HfWVC2 [R3m] by PET-OMat-S (machine-learned potential) → minimum optical phonon frequency ω_min at the Γ point (imaginary modes negative) 94.18 cm⁻¹
Ca2FeTaO6 [P4/mmm] by SevenNet-0 (machine-learned potential) → minimum optical phonon frequency ω_min at the Γ point (imaginary modes negative) -81.30 cm⁻¹
MgZnO2 [P3m1], +3% biaxial strain in the (11-20) plane by rigid-ion Morse (force field) → minimum optical phonon frequency ω_min at the Γ point (imaginary modes negative) 121.6 cm⁻¹
hexagonal diamond Si [P63/mmc], +1.6% uniaxial strain along [0001] by PET-OMAD-S (machine-learned potential) → minimum optical phonon frequency ω_min at the Γ point (imaginary modes negative) 95.98 cm⁻¹
Ni2InAs [Pmn21] by MACE-MPA-0 (machine-learned potential) → minimum optical phonon frequency ω_min at the Γ point (imaginary modes negative) 74.77 cm⁻¹
NaNbS2 [P63/mmc] by revPBE → minimum optical phonon frequency ω_min at the Γ point (imaginary modes negative) 48.47 cm⁻¹
HfGeO4 [Cmmm], +3% (001) biaxial strain by LDA → minimum optical phonon frequency ω_min at the Γ point (imaginary modes negative) 146.3 cm⁻¹
ordered Ga0.6Al0.4P [R3m], fixed Ga3Al2As5 cell by PET-OMat-S (machine-learned potential) → minimum optical phonon frequency ω_min at the Γ point (imaginary modes negative) 57.92 cm⁻¹
MoO3 [Pm-3m], fixed ReO3 cell by PET-OMat-S (machine-learned potential) → minimum optical phonon frequency ω_min at the Γ point (imaginary modes negative) -296.9 cm⁻¹
PtCo2Pd5 [Pm] by EAM (force field) → minimum optical phonon frequency ω_min at the Γ point (imaginary modes negative) 82.65 cm⁻¹
Sr6CN2S [P4/mmm] by SevenNet-0 (machine-learned potential) → minimum optical phonon frequency ω_min at the Γ point (imaginary modes negative) -145.7 cm⁻¹
Sb2Te3 [R-3m], -1.5% (0001) biaxial strain by PET-MAD-S 1.6+D3(BJ) (machine-learned potential) → minimum optical phonon frequency ω_min at the Γ point (imaginary modes negative) 54.35 cm⁻¹
Cs2LiIrC6N6 [Fm-3m], +2.4% (001) biaxial strain by PBEsol → minimum optical phonon frequency ω_min at the Γ point (imaginary modes negative) -48.97 cm⁻¹, mean electronic dielectric constant ε∞ 2.664, direction-averaged n(0) 1.632, refractive index difference ne − no -0.001
cubic perovskite SrNbO3 [Pm-3m] by PBEsol → minimum optical phonon frequency ω_min at the Γ point (imaginary modes negative) 92.75 cm⁻¹
Na3AgO [Pm-3m], -2.4% biaxial strain in the (001) plane by r²SCAN (remark: doubtful: the result may have an error that comes from the set-up or the analysis) → minimum optical phonon frequency ω_min at the Γ point (imaginary modes negative) 97.45 cm⁻¹
La2YTiO6 [P3m1] by SevenNet-l3i5 (machine-learned potential) → minimum optical phonon frequency ω_min at the Γ point (imaginary modes negative) -94.52 cm⁻¹
ordered Si0.5Ge0.25Sn0.25 [Pmm2], +1% (001) biaxial strain by PBE → minimum optical phonon frequency ω_min at the Γ point (imaginary modes negative) 81.48 cm⁻¹
ordered AlP0.25As0.5Sb0.25 [Amm2] by SevenNet-l3i5+D3(BJ) (machine-learned potential) → minimum optical phonon frequency ω_min at the Γ point (imaginary modes negative) 55.55 cm⁻¹
ScAu2 [P6/mmm], P = 3 GPa by vdW-DF-cx → minimum optical phonon frequency ω_min at the Γ point (imaginary modes negative) -25.07 cm⁻¹
TiVGe4 [F222] by PET-OMat-S (machine-learned potential) → minimum optical phonon frequency ω_min at the Γ point (imaginary modes negative) 94.91 cm⁻¹
trigonal Te, uniaxial strain ∥ [11-20]: +1.6%, transverse dimensions constant by PET-OMAD-S+D3(BJ) (machine-learned potential) (remark: doubtful: it relaxed to a cell whose proportions differ from the given one's by over 8%) → minimum optical phonon frequency ω_min at the Γ point (imaginary modes negative) 44.81 cm⁻¹
ordered Ba0.5Ca0.5SnO3 [P4/mmm] by LDA → minimum optical phonon frequency ω_min at the Γ point (imaginary modes negative) -135.3 cm⁻¹
Li3NbO8 [I-42m] by MACE-MPA-0 (machine-learned potential) → minimum optical phonon frequency ω_min at the Γ point (imaginary modes negative) -25.40 cm⁻¹
ordered Sr0.75Ca0.25Se [Cmmm], -0.8% (001) biaxial strain by PBE → minimum optical phonon frequency ω_min at the Γ point (imaginary modes negative) 67.05 cm⁻¹